## (11-20) rhombohedral AlNdH6 surface (R-3m), film 15.7 angstroms in thickness
DFT (PBEsol) results
remark: doubtful
surface energy: 0.4 J/m2

## (001) tetragonal GaTi surface (I4_1/amd), film 19.2 angstroms in thickness
DFT (PBEsol) results
surface energy: 1.6 J/m2